FrRh5S8 (C2/m) / r²SCAN / electron effective mass mn* (density of states) 5.0 m_0 / CB effective density of states at 300 K 2.8e+20 cm^-3 / energy separation between the two lowest conduction bands 0.18 eV / effective hole mass 2.3 m_0 / hole density-of-states effective mass 6.3 m_0 / NV (300 K) 3.9e+20 cm^-3
Cu2GdHoO2Se2 (P4mm) / r²SCAN / electron effective mass mn* (density of states) 0.28 m_0 / CB effective density of states at 300 K 3.7e+18 cm^-3 / ΔE to next CB (same spin) 0.46 eV / effective hole mass 0.84 m_0 / hole density-of-states effective mass 2.4 m_0 / NV (300 K) 9.3e+19 cm^-3
Br3CsSr (Pnma) / r2SCAN+rVV10 / electron effective mass mn* (density of states) 0.36 m_0 / CB effective density of states at 300 K 5.3e+18 cm^-3 / energy separation between the two lowest conduction bands 0.59 eV / effective hole mass 6.4 m_0 / hole density-of-states effective mass 11 m_0 / NV (300 K) 9.4e+20 cm^-3
RbPb2NpCl8 (Pmmm) / r2SCAN+rVV10 / electron effective mass mn* (density of states) 12 m_0 / CB effective density of states at 300 K 1e+21 cm^-3 / ΔE to next CB (same spin) 0.01 eV / energy offset to the CBM of the other spin channel 0.05 eV / effective hole mass 17 m_0 / hole density-of-states effective mass 11 m_0